Calculated properties

When Bi2WO6 [C2/m] is calculated with r2SCAN, averaged at 300 K, over all directions, the direction-averaged hole mass is 2.76 m0.
When the (11-20) face of trigonal Al6Ni5 [P-3m1] (non-spin-polarized) is calculated with DFT (r2SCAN), the specific surface energy is 1.78 J/m^2.
We ran DFT (r2SCAN) on MgIn3 [Pm-3m] and found that its incompressibility is 46 GPa.
When the (011) face of orthorhombic Ag2Sr [Imma] is calculated with DFT (r2SCAN), the specific surface energy is 0.60 J/m^2.
When Sr4SnO6 [R-3c] is calculated with DFT (r2SCAN), the formation energy from the elements is -2.74 eV per atom.
When the (101) face of orthorhombic PdNi2 [Immm] is calculated with RPBE, the H adsorption energy (RPBE) is -0.34 eV.
We ran the study of a molecule's splitting in DFT (r2SCAN, on a path from the gas that only a learned potential relaxed) on the (101) surface of ScNiRu [Imma] (remark: on (101)) and found that its kinetic barrier to dissociative adsorption of H2S gas with the r2SCAN meta-GGA is 0.00 eV.
We ran the study of adsorption in HSE06+D4 (starting from r2SCAN+rVV10's structures) on the (110) face of orthorhombic Re2Mo2ZnS8 [Imm2] and found that its adsorption energy of hydrogen from HSE06 with the D4 dispersion correction is 0.12 eV.
When monoclinic BaTe2F10 [C2/c] is calculated with G0W0 with spin-orbit coupling, the theoretical electronic band gap is 8.45 eV.
When the (111) face of monoclinic Co13Fe2 [C2/m] is calculated with DFT (r2SCAN), the specific surface energy is 2.84 J/m^2.
We ran r2SCAN+rVV10 on hexagonal ordered W0.875Mo0.125Se2 [P-6m2] and found that its theoretical density is 8.86 g/cm³, its signed distance to the hull of all other phases (positive above) is 0 meV atom⁻¹ and its cohesive energy is 5.13 eV per atom.
When the (10-1) face of monoclinic TaYSr2O6 [P21/c] is calculated with DFT (r2SCAN), the ΔE_ads of undissociated H2 at the r²SCAN level is -0.15 eV.
We ran r2SCAN+rVV10 on rhombohedral CuBiP2Se6 [R-3] and found that its formation energy from the elements is -0.22 eV per atom.
We ran r2SCAN+rVV10 on Pd3Bi2S2 [C2/m] and found that its crystal elongation from the Wulff construction is 1.19, its particle flatness (Wulff model) is 1.37, its Wulff area fraction of the main facet family is 30 %, its mean specific surface energy of the Wulff polyhedron is 0.705 J/m^2, its E_f of a 5 nm nanoparticle is -0.266 eV per atom and its particle sphericity from the Wulff construction is 0.91.
When trigonal Hf5K4O12 [P-3m1] is calculated with hybrid DFT (HSE06), the theoretical electronic band gap is 4.72 eV.
When orthorhombic YO4N [Pcca] is calculated with r2SCAN+D4, the rigidity modulus is 39 GPa and the modulus of elasticity is 96 GPa.
We ran DFT (r2SCAN) on the (001) surface of Cs2FeO4 [Pnma] and found that its ionization potential is 4.35 eV.
When monoclinic In4Bi2S9 [P21/m] is calculated with hybrid DFT (HSE06), the Nv*K* for holes (HSE06) is 2.3, the mh* in the lightest direction (HSE06) is 1.21 m0, the HSE06-calculated hole mass mh along the highest-mass direction is 5.85 m0, the smallest HSE06 direct gap between the top two valence bands near the band edge is 0.02 eV, the assured p-type complexity factor at the HSE06 level is 2.3 and the assured m*_DOS,h (HSE06) is 3.00 m0.
When the (101) face of tetragonal MgLi2GeTe4 [I-4] is calculated with DFT (r2SCAN) (remark: may be polar), the specific surface energy is 0.37 J/m^2.
When the (211) surface of Zr4NiIr [I422] is calculated with BEEF-vdW, on RPBE's structures, the E_ads(H) from BEEF-vdW is -0.99 eV.
When tetragonal Rh4YGe6 [I-42m] is calculated with DFT (LDA), the incompressibility is 159 GPa.
When hexagonal GaAg3 [P-6m2] is calculated with r2SCAN+rVV10, the formation energy from the elements is 0.00 eV per atom.
We ran DFT (r2SCAN) on FeErO3 orthoferrite and found that its theoretical density is 8.20 g/cm³ and its signed distance to the hull of all other phases (positive above) is -3 meV atom⁻¹. When it is measured, the density is 8.08 g/cm³ (orthorhombic perovskite).
We ran derived from a search for surface states (r2SCAN) on chalcopyrite CuBSe2 [I-42d] and found that its semi-local surface gap normalised to the bulk value, Eg,surf/Eg,bulk is 66 %.
We ran DFT (r2SCAN) on orthorhombic W15ZrC16 [Fmm2] and found that its formation energy from the elements is -0.14 eV per atom.
When rhombohedral ordered Hf0.0625Ti0.9375S2 [R-3m] is calculated with r2SCANh, the average volume per atom is 19.9 Å3/atom.
When MnRhAl2 [I4/mmm] is calculated with r2SCAN+rVV10, the incompressibility is 144 GPa.
We ran hybrid DFT (HSE06) on stannite CdAg2GeSe4 [I-42m] and found that its theoretical direct band gap is 0.88 eV.
When cubic BeTe [F-43m] (carriers: electrons) is calculated with HSE06 with spin-orbit coupling where it matters, at 300 K, the HSE06 electron DOS mass is 1.01 m0.
We ran DFT (r2SCAN) on the (210) surface of MoNiP [Pnma] (no spin) and found that its specific surface energy is 1.55 J/m^2.
We ran hybrid DFT (HSE06) on anti-La2O3-type Mg3Sb2 and found that its magnetization M is 0.00 μ_B/atom.
We ran DFT (r2SCAN) on orthorhombic inverse perovskite Ca3SiO [Pnma] and found that its formation energy from the elements is -1.64 eV per atom.